First-principles data

SrPbZrHfO6 (space group I-4) by SevenNet-0 (machine-learned potential) (remark: doubtful: the cell and its end members may not have kept one structure) -> formation energy referenced to the I4/m phases of Sr2ZrHfO6 and Pb2ZrHfO6 -2.648 meV per atom
GeSiCSn (space group R3m, #160), (11-20) slab, 9.4 Å thick layer by PBE -> WF 4.49 eV
Sc2GaN3 (space group I4/mmm, #139), Zr_Ga, 1 in every 5 substituted by vdW-DF-cx (remark: doubtful: it includes the strain energy of another functional's geometry) -> substitutional energy -3.88 eV
ordered Hf0.5Ti0.5Si2 (space group Amm2, #38), V_Ti (q = 0), cell size N_atoms = 30 by PBE -> average DOS within approximately ±0.4 eV of the Fermi level 0.255 states/eV per atom